Calculated properties

crystal & symmetry & theory & density of states within about 0.4 eV of the Fermi energy [states/eV per atom] \\
\hline
NiSn & P6_3/mmc, hexagonal & BEEF-vdW & 0.478 \\